Simulation summary

Formula & System & Theory & Remark & BE(Ga 2p3/2) relative to E_vac of the surface prior to adsorption (single-line experimental calibration) [eV] \\
\hline
bare amorphous InGaZnO4 & surface Ga atom (bonded to 4 O, and to O of the adsorbate; 1.9 Å below the adsorbate-free surface's top heavy atom) beside intact adsorbed Si(OEt)4, coverage 0.86 per nm² & PBEsol ΔSCF on r²SCAN+rVV10 geometries & its lab check passed, but had no case like this; one small patch, and a learned potential made the glass; its calibration, in a metal, may not carry over; at best metastable, as a reacted form is lower & 1123.01 \\